Simulation summary

wurtzite ZnO [P6₃mc], N at the O position (N_O), charge +1, spin 1, about C1 symmetry, nucleus: Zn with 3 O at 1.92 Å and 1 N at 2.19 Å, 2.19 Å from the atom with the most spin, mean of 2 alike | DFT-HSE06 (remark: this charge is never the stable one; the isotropic part lacks core polarization) | principal component of A(⁶⁷Zn) with the smallest absolute value -16.3 MHz | intermediate-magnitude principal value of the ⁶⁷Zn hyperfine tensor -28.9 MHz | ⁶⁷Zn HFC tensor eigenvalue of greatest magnitude -29.4 MHz
ZnGaInO₄ [P2/m], Zn antisite on the Ga site paired with a Zn antisite on the Ga site (Zn_Ga–Zn_Ga), Ga and Zn ordered in rows, charge 0, spin 1, about C2h symmetry, nucleus: Zn with 5 O at 1.96 to 2.20 Å, 2.04 Å from the atom with the most spin, mean of 4 alike | DFT-HSE06 (remark: the isotropic part lacks core polarization) | principal component of A(⁶⁷Zn) with the smallest absolute value -6.31 MHz | intermediate-magnitude principal value of the ⁶⁷Zn hyperfine tensor -6.63 MHz | ⁶⁷Zn HFC tensor eigenvalue of greatest magnitude -7.51 MHz